PET-OMat-S (machine-learned potential) predicts that a (10-10)-oriented surface of Ba2Pt2Al [R-3m] (3.8 Å thin film) (remark: doubtful: the cells may differ in a second way, such as a distortion that only some of them made, so their differences needn't come from the stated change) has a surface energy γ of 0.44 J/m^2.